DFT results

r2SCAN+rVV10 run on tetragonal LiLaOTe (P4/nmm, no. 129) finished: K0 = 58 GPa
the study of doping limits (r2SCAN, against HSE06's band edges) run on monoclinic CaAg2ZrO4 (P2/c, no. 13) finished: p-type Fermi-level pinning energy above the valence-band maximum = 0.45 eV, depth of the n-type pinning level below the bottom of the conduction band = 1.75 eV
r²SCAN run on Ti6N5 (P63/mcm), (11-20) surface finished: work function φ = 3.37 eV
HSE run on Sr4Bi2O (I4mm) finished: calculated direct band gap = 1.60 eV, calculated Eg (with SOC) = 0.89 eV
r²SCAN run on BaHfF6 (R-3) finished: ΔEf = -4.16 eV per atom
HSE06 with spin-orbit coupling where it matters, at 300 K run on orthorhombic SrCa5Cd2O8 (Cmmm, no. 65), carriers: electrons finished: density of states effective mass for electrons mde with the HSE06 hybrid functional = 0.35 m₀
r²SCAN run on tetragonal CdGa2SiP4 (I-42m, no. 121), (001) surface finished: γ_surf = 1.07 J m-2
r2SCAN+U run on tetragonal LiCuFe4O8 (P4_32_12, no. 96), element: O finished: E_f(V_O) at the surface = 1.25 eV
r²SCAN run on LaRh2Al3 (P6/mmm) finished: calculated bandgap = 0.00 eV
r²SCAN run on monoclinic CaAgTlIn (P2_1/m, no. 11) finished: net spin moment = 0.00 μB/atom
r²SCAN run on cubic K2GaIO6 (Fm-3m, no. 225) finished: net spin moment = 0.00 μB/atom
r²SCAN run on Ba2Ce(O2)4 (I-42m) finished: net spin moment = 0.00 μB/atom